Simulation summary

1. CsKNa₂Te₂ (space group P2₁/m, #11): GGA-PBEsol enthalpy of formation -1.0 eV per atom
2. AlGaSe₃ (space group Cc, #9): GGA-PBEsol enthalpy of formation -0.7 eV per atom
3. Ag₂IrBr₆ (space group R-3, #148): r²SCAN+D3(BJ) enthalpy of formation -0.6 eV per atom
4. MgV₂Cl₆ (space group C2/m, #12): rVV10 (remark: not the ground state) enthalpy of formation -1.6 eV per atom